First-principles data

4H-silicon carbide (P6$_3$mc), $\mathrm{H_{i}}$-$\mathrm{B_{C}}$, 4H polytype, charge -1, spin 1/2, on the quasi-cubic site of C, about Cs symmetry, nucleus: C with 4 Si at 1.87 to 1.88 Å, 3.45 Å from the atom with the most spin; PBEsol on HSE06 geometries (remark: this charge is never the stable one); isotropic ¹³C hyperfine coupling a 43.1 MHz; axial ¹³C hyperfine coupling b (A∥ = a + 2b) 1.27 MHz; net spin on the atom (in its Voronoi cell) 0.020 electrons
cubic diamond (carbon), $\mathrm{Mg_{C}}$ defect, charge +1, spin 3/2, about Td symmetry, nucleus: C with 4 C at 1.52 to 1.54 Å, 3.69 Å from the atom with the most spin, mean of 12 alike; HSE06; isotropic ¹³C hyperfine coupling a 1.87 MHz; axial ¹³C hyperfine coupling b (A∥ = a + 2b) 0.57 MHz; net spin on the atom (in its Voronoi cell) 0.010 electrons; net s spin on the atom (in its PAW sphere) 0.001 electrons; net p spin on the atom (in its PAW sphere) 0.006 electrons